DFT results

Ga5P4As [Imm2], (100) surface, 7.9 Å film / MACE-MPA-0 (machine-learned potential) / surface energy 0.68 J/m2
ScCuTe2(11-20) slab [P3m1], slab thickness = 4.2 Å / r²SCAN / surface energy 0.35 J/m2
zinc-blende ZnS(110) slab, slab thickness = 11.4 Å / PBEsol / surface energy 0.53 J/m2
Rb2SiBrI5 [I4mm], (100) surface, 7.9 Å film / CHGNet 0.3.0 (machine-learned potential) / surface energy 0.02 J/m2